Calculations on the Zn_{Si}-C_{i} complex in diamond cubic silicon (Fd-3m, #227) (charge -1, spin 1/2, about C2v symmetry, nucleus: Si with 4 Si at 2.37 to 2.46 Å, 3.84 Å from the atom with the most spin, mean of 2 alike) with DD-PBE0 on HSE06 geometries (remark: a lower, rearranged state exists) yield a net spin on the atom (in its Voronoi cell) of 0.003 electrons.